{"formula": "Pd3 Se4", "sg": "R-3m, #166", "xc": "r2SCAN", "bulk modulus B [GPa]": 27}
{"formula": "Hf2 In3 Mg3", "sg": "P4/mmm, #123", "xc": "r2SCAN", "bulk modulus B [GPa]": 67}
{"formula": "huntite (CaMg3(CO3)4)", "xc": "r2SCAN", "bulk modulus B [GPa]": 110}
{"formula": "Cs1 F3 O1 V1", "sg": "Pbam, #55", "xc": "r2SCAN+rVV10", "bulk modulus B [GPa]": 39}
{"formula": "In3 Sc1 Te6", "sg": "R3, #146", "xc": "r2SCAN+rVV10", "bulk modulus B [GPa]": 52}
{"formula": "AuCu3-type PrSn3", "xc": "LDA", "bulk modulus B [GPa]": 68}
{"formula": "Al2 S8 Zn5", "sg": "I-4m2, #119", "xc": "r2SCAN", "bulk modulus B [GPa]": 66}
{"formula": "H1 Li1 O3 P1 Tl1", "sg": "C2, #5", "xc": "r2SCAN+rVV10", "bulk modulus B [GPa]": 30}
{"formula": "Ge1 Te1 Zr1", "sg": "P4/nmm, #129", "xc": "r2SCAN", "bulk modulus B [GPa]": 40}
{"formula": "MoIrSi", "sg": "Pnma", "xc": "r2SCAN", "bulk modulus B [GPa]": 275}
{"formula": "Mo1 O4 Zr1", "sg": "P2/c, #13", "xc": "r2SCAN+rVV10", "bulk modulus B [GPa]": 210}
{"formula": "ThCCl", "sg": "C2/m", "xc": "r2SCAN+D4", "bulk modulus B [GPa]": 38}
{"formula": "Al1 Ca1 Mg1", "sg": "Imma, #74", "xc": "r2SCAN+rVV10", "bulk modulus B [GPa]": 44}
{"formula": "InSnBr3", "sg": "R3c", "xc": "r2SCAN", "bulk modulus B [GPa]": 6}
{"formula": "Tl1 Y3", "sg": "P63/mmc, #194", "xc": "r2SCAN", "bulk modulus B [GPa]": 51}
{"formula": "double perovskite Ba2YMoO6", "xc": "r2SCAN", "bulk modulus B [GPa]": 149}
{"formula": "ordered Hf0.5Zr1.5N", "sg": "P-3m1, #164", "xc": "r2SCAN", "bulk modulus B [GPa]": 163}
{"formula": "Ca2 In1 N1", "sg": "Cmcm, #63", "xc": "PBEsol", "bulk modulus B [GPa]": 48}
{"formula": "B27-titanium monoboride", "xc": "r2SCAN+rVV10", "bulk modulus B [GPa]": 219}
{"formula": "Mo2 Si1", "sg": "I4/mcm, #140", "xc": "PBEsol", "bulk modulus B [GPa]": 260}
{"formula": "ordered Hf2.5Zr2.5Ga3", "sg": "Amm2, #38", "xc": "r2SCAN", "bulk modulus B [GPa]": 122}
{"formula": "Mn3CoSi4", "sg": "R3", "xc": "PBEsol", "bulk modulus B [GPa]": 226}
{"formula": "Re11 Ta4 Ti1", "sg": "Pm-3m, #221", "xc": "r2SCAN", "bulk modulus B [GPa]": 320}
{"formula": "Bi14 Br16 Pd1", "sg": "P-1, #2", "xc": "r2SCAN+rVV10", "bulk modulus B [GPa]": 19}